{"formula": "a-SiOₓ with x = 1.5 and one extra Cu atom", "case": "Fermi level at mid-gap", "xc": "r2SCAN+rVV10 on r2SCAN geometries", "remark": "not checked against measurements; the glass is a bond-switching model", "thermodynamically stable charge state [e]": 0.00}
{"formula": "Si", "sg": "Fd-3m", "case": "interstitial Fe at the 90° Shockley partial, Burgers vector 1/6⟨112⟩, line along ⟨110⟩, glide plane (111), core structure: glide set, with the double-period reconstruction, one defect per 15.4 Å of line", "xc": "HSE06 on r2SCAN geometries", "remark": "not checked against measurements", "ground-state charge of the core-segregated defect with EF at the middle of the band gap [e]": 1, "ground-state charge of the defect in bulk material away from the dislocation, EF at the middle of the band gap [e]": 1, "charge transition level ε(+1/0) at the dislocation core, relative to the bulk VBM [eV]": 0.73, "Fermi level above the bulk VBM at which the defect in the bulk changes between charge states +1 and 0 [eV]": 0.75}